Calculated properties

Formula & Symmetry & System & Functional & Remark & Volume [Å³/atom] \\
\hline
cubic LiInFe$_4$O$_8$ & F$\bar{4}$3m & - & MACE-MPA-0 (machine-learned potential) & not the ground state & 11.7 \\
tetragonal Mg$_2$HgTe$_3$ & I$\bar{4}$m2 & - & PBEsol & - & 33.8 \\
tetragonal GeBi$_2$S$_2$Te$_2$ & I$\bar{4}$m2 & at 2 gigapascals & r2SCAN+rVV10 & - & 28.4 \\
In2GaAlO6 & P-6m2 & -2% biaxial strain in the (11-20) plane & MACE-MPA-0 (machine-learned potential) & - & 11.4 \\